DFT results

We ran r2SCAN on Hf<sub>2</sub>Al<sub>3</sub>Ge<sub>3</sub> (space group P-4m2, No. 115) and found that its ⟨V<sub>Bader</sub>⟩(Hf) is 15.0 Å³, its ⟨V<sub>Bader</sub>⟩(Al) is 13.4 Å³ and its ⟨V<sub>Bader</sub>⟩(Ge) is 22.0 Å³.

When the 237Np Mössbauer spectrum of BaNp4O12 (space group C2/m) is calculated with r2SCAN, the mean isomer shift δ with respect to NpAl<sub>2</sub> is -45 mm/s.

When KNaAmNbO<sub>5</sub> (space group P4/nmm, No. 129) is calculated with HSE06, the computed band gap is 3.65 eV.

We ran r2SCAN+rVV10 on C<sub>14</sub>H<sub>12</sub>O<sub>5</sub>S (space group P-1, No. 2) and found that its electron effective mass is 20.00 m_0.

We ran r2SCAN on Sc<sub>2</sub>Au<sub>3</sub>Zn<sub>5</sub> (space group Cmc2<sub>1</sub>, No. 36) and found that its NN Zn–Zn separation is 2.49 Å, its Au–Zn nearest-neighbor distance is 2.53 Å, its Sc–Au nearest-neighbor distance is 2.84 Å and its Sc–Zn nearest-neighbor distance is 2.85 Å.

We ran r2SCAN shifted to the HSE06 gap on Na<sub>3</sub>BP<sub>2</sub> (space group P2<sub>1</sub>/c, No. 14) and found that its direct-transition absorption onset at α = 1 × 10⁴ cm⁻¹ is 2.85 eV, its computed offset of the absorption onset above the band gap is 0.24 eV, its direct-transition absorption onset at α = 10 × 10⁴ cm⁻¹ is 3.05 eV, its direct-transition absorption coefficient α(589 nm) is 0.00 per μm and its theoretical maximum power conversion efficiency of a 0.5 μm thick solar cell from direct absorption is 5.9 %.

When 119Sn Mössbauer spectroscopy of K<sub>4</sub>SnSe<sub>4</sub> (space group Pnma, No. 62) is calculated with r2SCAN+rVV10, the chemical isomer shift of tin relative to SnO<sub>2</sub> or CaSnO<sub>3</sub> is 1.46 mm/s, the QS(Sn) is 0.43 mm/s, the main component V<sub>zz</sub> of the EFG tensor at Sn is -5.07 ×10²¹ V/m² and the EFG asymmetry parameter η at the Sn site is 0.37.

When SrPt<sub>3</sub>Al<sub>9</sub> (space group R32, No. 155) is calculated with r2SCAN, the reflectance at 450 nm is 45 %, the reflectance at 550 nm is 43 %, the reflectance at 633 nm is 44 % and the reflectance at 650 nm is 44 %.